{"formula": "Na2ZnSiS4", "sg": "I-4, No. 82", "xc": "r²SCAN", "enthalpy of formation [eV per atom]": -1.13}